GLLB-SC predicts that tetragonal Hf₃SiO₈ (I-42m, no. 121) has a computed E_g,dir − E_g (GLLB-SC) of 0.19 eV.
GLLB-SC predicts that monoclinic Bi₃AsTe₃ (P2₁/m, no. 11) has a computed E_g,dir − E_g (GLLB-SC) of 0.13 eV.